r²SCAN+rVV10 run on a single Zr adatom on bare AlN(10-10) (remark: this method missed its lab check on barriers; assumes that the spin changes freely along the path) finished: hopping diffusion barrier in the second easiest direction = 2.786 eV
r²SCAN+rVV10 run on a single B adatom on W(211) (remark: this method missed its lab check on barriers; the saddle lies beneath the surface; the program warned about an electronic state; the slab's magnetism may be an artefact) finished: hopping diffusion barrier in the second easiest direction = 1.660 eV
RPBE run on one adsorbed Ti atom on an Al(110) substrate (remark: the same calculation in r2SCAN+rVV10 missed its lab check on barriers; the adatom is metastable, as it's lower once it enters or rearranges the surface) finished: hopping diffusion barrier in the second easiest direction = 1.587 eV, barrier for exchange with a surface atom = 0.129 eV